Computed values

| crystal | space group | case | method | remark | density of states within about 0.4 eV of the Fermi level [states/eV per atom] |
|---|---|---|---|---|---|
| β-Ag2Te | P21/c | +0.8% biaxial strain in the (010) plane | r2SCAN meta-GGA | doubtful | 0.041 |